Calculated properties

We ran HSE06 on Tc on the Ga site in indium gallium zinc oxide (InGaZnO4) in No. 10 (ordered-cation model, ground-state structure for each q) (remark: not checked against measurements) and found that its Ω_rel at q = 0 is 7.0 Å³.
We ran PBEsol on the band of the Ge-H stretch of GeH bonded to three Ge (5 modes per cell) at the reacting site before the step Ge-H* + Hf(NEtMe)4 → Ge-Hf(NEtMe)3* + HNEtMe on Ge(100)-(2×1), with one H on each dimer atom (1.3 nm² cell) (remark: not checked against measurements) and found that its absolute IR intensity A per cell (E-field perpendicular to the surface) is 110 km/mol.